BN (space group F-43m), Si on B's site next to a vacancy of N, charge -1, spin 1/2, about C1 symmetry
functional: r2SCAN on HSE06 geometries
net spin on all the B atoms: 0.60 electrons
net spin on all the N atoms: 0.21 electrons
net spin on all the Si atoms: 0.18 electrons